First-principles data

Task: estimate the r²SCAN result for tetragonal Mg1 Sc4 Zn3 (P4/mmm).
Answer: lightness in the CIE L*a*b* color space 78, a* value 0.00, CIE b* 5 and colour coordinate C* (CIELAB) 5

Task: estimate the r²SCAN result for tetragonal Mn1 Ta5 (P4/mmm).
Answer: lightness in the CIE L*a*b* color space 79, a* value 1, CIE b* 2 and colour coordinate C* (CIELAB) 2

Task: estimate the r²SCAN+rVV10 result for LaZnBi2 (I4/mmm).
Answer: lightness in the CIE L*a*b* color space 80, a* value -2, CIE b* -1 and colour coordinate C* (CIELAB) 3

Task: estimate the r²SCAN result for tetragonal In1 Ir5 Si2 Y2 (P4/mbm).
Answer: lightness in the CIE L*a*b* color space 79, a* value -2, CIE b* 11 and colour coordinate C* (CIELAB) 11

Task: estimate the r²SCAN result for rhombohedral C2 Hf1 Ti1 (R3̄m).
Answer: lightness in the CIE L*a*b* color space 72, a* value 1, CIE b* 3 and colour coordinate C* (CIELAB) 3

Task: estimate the r²SCAN result for La3RuAg2 (P2/m).
Answer: lightness in the CIE L*a*b* color space 80, a* value -2, CIE b* 3 and colour coordinate C* (CIELAB) 4

Task: estimate the r²SCAN result for orthorhombic Ga2 Sr3 Zn1 (Cmmm).
Answer: lightness in the CIE L*a*b* color space 83, a* value 2, CIE b* 1 and colour coordinate C* (CIELAB) 2

Q: What does r²SCAN give for hexagonal Ca1 Ni2 Zn3 (P6/mmm)?
A: The lightness in the CIE L*a*b* color space is 77, the a* value is 0.00, the CIE b* is -7 and the colour coordinate C* (CIELAB) is 7.